Calculated properties

Compound & Symmetry & System & Method & Result \\
\hline
ordered Ba₀.₅Ca₀.₅HfO₃ & No. 123 & cell parameters taken from BaSrHf₂O₆ & mBJ & CBM effective mass 0.60 m0 \\
Ga6P2AsSb3 & Pm & -1.6% biaxial strain in the (001) plane & PET-MAD-S 1.6 (machine-learned potential) & elastic strain energy 5.405 meV per atom; average of the two in-plane principal stresses (tension taken as positive) -2.244 GPa \\
trigonal Zr$_2$S$_3$Se & P3m1 & - & rev-vdW-DF2 & m$_h$* (harmonic average over directions) 0.311 m0 \\
tetragonal Hf$_2$SnSiO$_8$ & I$\bar{4}$m2 & - & AM05 & calculated smallest direct gap 3.567 eV \\
trigonal Ni$_2$SSe & P3m1 & - & rev-vdW-DF2 & atomic volume 17 Å3/atom \\
hexagonal Pd$_6$Ge$_2$Si & P$\bar{6}$ & - & r2SCAN meta-GGA & near-Fermi-level density of states (DOS, window half-width ≈ 0.2 eV) 0.203 states/eV per atom \\
Heusler LaAg$_2$In & - & - & vdW-DF-C09 & calculated band gap E$_g$ 0.0 eV \\
MgZn3S4 & Pm-3m & - & SevenNet-l3i5 (machine-learned potential) & atomic volume 17 Å3/atom \\